Calculated properties

With harmonic transition-state theory on RPBE//rev-vdW-DF2, we obtain for the decomposition of chemisorbed or physisorbed CH₃CH₂CH₂CH₃ to surface-bound CH₃CH₂CH₂CH₂ and H on Al/Ru-terminated RuAl(110) a log10 of the backward rate constant in s⁻¹ (300 °C, per site at unit coverages) of 7.5 and a log10 of the reaction probability per collision from the gas (300 °C) of -11.4.

With harmonic transition-state theory on r2SCAN+rVV10//rev-vdW-DF2, we obtain for the reaction Ru(cymene)* + O* → Ru(cyclo[C(CH(CH3)2)CHCHC(CH2)CHCH])* + OH* on Ru(0001) (cymene: p-cymene) (remark: the same calculation in rev-vdW-DF2 missed its lab check on barriers; an adsorbate's ring lies on the surface, and has nearly left its metal; no saddle, and the path may rise further) a log10 of the backward rate constant in s⁻¹ (300 °C, per site at unit coverages) of 0.3.

With harmonic transition-state theory on optB88-vdW//rev-vdW-DF2, we obtain for the reaction of adsorbed WF₆ with adsorbed AlH₃ to form adsorbed WF₅ and AlH₃F on W(110) (remark: the same calculation in rev-vdW-DF2 missed its lab check on barriers; the path may rise further; only an estimate, as no saddle converged) a log10 of the backward rate constant in s⁻¹ (300 °C, per site at unit coverages) of -12.9.

With harmonic transition-state theory on optB88-vdW//rev-vdW-DF2, we obtain for the reaction CCHC* → CHC* + C* on Si-terminated HfSi(210) (axes b < c < a) (remark: the same calculation in rev-vdW-DF2 missed its lab check on barriers; the surface itself rearranges) a log10 of the backward rate constant in s⁻¹ (300 °C, per site at unit coverages) of 3.0.